ScRhCuSi₂ (space group I4̄m2)
functional: PBEsol
elastic tensor component C33: 255.7 GPa
elastic tensor component C44: 67.28 GPa
ν_H: 0.338
longitudinal wave speed c_L in a polycrystal: 6.120 km/s
S-wave velocity of the polycrystalline material: 3.028 km/s
Debye temperature Θ_D from the average sound velocity: 412.9 K

Rh₂Cu₂Zn₃ (space group R3̄m)
functional: PBEsol
elastic tensor component C33: 282.1 GPa
elastic tensor component C44: 37.97 GPa
ν_H: 0.372

SrPdF₆ (space group R3̄m)
functional: PBEsol
elastic tensor component C33: 144.6 GPa
elastic tensor component C44: 28.93 GPa
ν_H: 0.353
longitudinal wave speed c_L in a polycrystal: 4.160 km/s
S-wave velocity of the polycrystalline material: 1.983 km/s
Debye temperature Θ_D from the average sound velocity: 282.1 K

Ti₄CuGaN₂ (space group P6̄m2)
functional: PBEsol
elastic tensor component C33: 285.9 GPa
elastic tensor component C44: 36.00 GPa
ν_H: 0.326
longitudinal wave speed c_L in a polycrystal: 6.627 km/s
S-wave velocity of the polycrystalline material: 3.366 km/s
Debye temperature Θ_D from the average sound velocity: 485.1 K

Sc₂SnS₄ (space group P4/mmm)
functional: PBEsol
elastic tensor component C33: 202.3 GPa
elastic tensor component C44: 20.13 GPa
ν_H: 0.292

Hf₂CoN₂ (space group I4/mmm)
functional: r2SCAN
elastic tensor component C33: 532.4 GPa
elastic tensor component C44: 125.8 GPa
ν_H: 0.244
longitudinal wave speed c_L in a polycrystal: 6.177 km/s
S-wave velocity of the polycrystalline material: 3.594 km/s
Debye temperature Θ_D from the average sound velocity: 524.9 K

Sr2IrGe (space group R3m)
functional: PBEsol
elastic tensor component C33: 30.73 GPa
elastic tensor component C44: 3.25 GPa
ν_H: 0.343

CdHgSSe (space group P3m1)
functional: SG4
elastic tensor component C33: 85.46 GPa
elastic tensor component C44: 12.18 GPa
ν_H: 0.380

Ga₂TeSe₄ (space group I4/m)
functional: PBEsol
elastic tensor component C33: 83.55 GPa
elastic tensor component C44: 17.65 GPa
maximum phonon frequency at Γ (simulation cell): 279.2 cm^-1
ν_H: 0.150
longitudinal wave speed c_L in a polycrystal: 3.059 km/s
S-wave velocity of the polycrystalline material: 1.964 km/s

Ni₂AgCuIn₂ (space group P3m1)
functional: PBEsol
elastic tensor component C33: 197.7 GPa
elastic tensor component C44: 26.57 GPa
ν_H: 0.418
longitudinal wave speed c_L in a polycrystal: 4.114 km/s
S-wave velocity of the polycrystalline material: 1.544 km/s
Debye temperature Θ_D from the average sound velocity: 212.3 K

Au₂CuSn (space group R3m)
functional: PBEsol
elastic tensor component C33: 124.4 GPa
elastic tensor component C44: 12.85 GPa
ν_H: 0.451

TaTi₂WMo₂ (space group P4/mmm)
functional: PBEsol
elastic tensor component C33: 279.6 GPa
elastic tensor component C44: 35.39 GPa
excess enthalpy over a mechanical mixture of P4/mmm TaW₃Mo₂ and P4/mmm TaTi₃Mo₂: 23.34 meV/atom
ν_H: 0.396
longitudinal wave speed c_L in a polycrystal: 4.860 km/s
S-wave velocity of the polycrystalline material: 2.016 km/s

Zr2Au2In (space group P42/mnm)
functional: r2SCAN
elastic tensor component C33: 221.5 GPa
elastic tensor component C44: 67.58 GPa
ν_H: 0.308
longitudinal wave speed c_L in a polycrystal: 4.375 km/s
S-wave velocity of the polycrystalline material: 2.305 km/s
Debye temperature Θ_D from the average sound velocity: 281.1 K

Mo3Ge2Si4 (space group I4/mmm)
functional: SG4
elastic tensor component C33: 479.5 GPa
elastic tensor component C44: 193.5 GPa
ν_H: 0.168

ZrMoN (space group P4/nmm)
functional: PBEsol
elastic tensor component C33: 484.5 GPa
elastic tensor component C44: 114.5 GPa
ν_H: 0.268
longitudinal wave speed c_L in a polycrystal: 7.347 km/s
S-wave velocity of the polycrystalline material: 4.139 km/s
Debye temperature Θ_D from the average sound velocity: 580.5 K

Sc₃Zn₄Si₂ (space group P6̄2m)
functional: HSE06
elastic tensor component C33: 180.0 GPa
elastic tensor component C44: 95.89 GPa
ν_H: 0.184
longitudinal wave speed c_L in a polycrystal: 6.358 km/s
S-wave velocity of the polycrystalline material: 3.957 km/s
Debye temperature Θ_D from the average sound velocity: 508.0 K

Ru₂PtNiAl₄ (space group R3̄m)
functional: PBEsol
elastic tensor component C33: 371.0 GPa
elastic tensor component C44: 82.52 GPa
ν_H: 0.301
longitudinal wave speed c_L in a polycrystal: 6.090 km/s
S-wave velocity of the polycrystalline material: 3.250 km/s
Debye temperature Θ_D from the average sound velocity: 459.9 K

Mg₅Zr₄ (space group I4/mmm)
functional: r2SCAN
elastic tensor component C33: 78.89 GPa
elastic tensor component C44: 60.56 GPa
ν_H: 0.260
longitudinal wave speed c_L in a polycrystal: 5.228 km/s
S-wave velocity of the polycrystalline material: 2.978 km/s
Debye temperature Θ_D from the average sound velocity: 347.7 K

Y₅RuCu₄ (space group P4/mmm)
functional: PBEsol
elastic tensor component C33: 136.1 GPa
elastic tensor component C44: 39.99 GPa
ν_H: 0.294
longitudinal wave speed c_L in a polycrystal: 4.560 km/s
S-wave velocity of the polycrystalline material: 2.463 km/s
Debye temperature Θ_D from the average sound velocity: 302.2 K

Sc₆IrO₁₂ (space group R3̄)
functional: PBEsol
elastic tensor component C33: 298.7 GPa
elastic tensor component C44: 90.82 GPa
maximum atom-resolved spin moment: 1.268 μB
ν_H: 0.316
longitudinal wave speed c_L in a polycrystal: 7.253 km/s
S-wave velocity of the polycrystalline material: 3.761 km/s

Ag₃SiTe₄ (space group I4̄2m)
functional: PBEsol
elastic tensor component C33: 62.14 GPa
elastic tensor component C44: 15.82 GPa
ν_H: 0.403
longitudinal wave speed c_L in a polycrystal: 3.296 km/s
S-wave velocity of the polycrystalline material: 1.328 km/s
Debye temperature Θ_D from the average sound velocity: 145.0 K

9R-BaGeO₃
functional: PBEsol
elastic tensor component C33: 313.0 GPa
elastic tensor component C44: 48.73 GPa
maximum phonon frequency at Γ (simulation cell): 715.1 cm^-1
ν_H: 0.263
longitudinal wave speed c_L in a polycrystal: 5.714 km/s
S-wave velocity of the polycrystalline material: 3.242 km/s

Ti₂Al₃ (space group P4/m)
functional: PBEsol
elastic tensor component C33: 184.0 GPa
elastic tensor component C44: 115.9 GPa
ν_H: 0.212
longitudinal wave speed c_L in a polycrystal: 7.793 km/s
S-wave velocity of the polycrystalline material: 4.712 km/s
Debye temperature Θ_D from the average sound velocity: 619.4 K

Zr₄CuAs (space group P4/mcc)
functional: PBEsol
elastic tensor component C33: 189.1 GPa
elastic tensor component C44: 76.29 GPa
ν_H: 0.313
longitudinal wave speed c_L in a polycrystal: 5.198 km/s
S-wave velocity of the polycrystalline material: 2.711 km/s
Debye temperature Θ_D from the average sound velocity: 339.0 K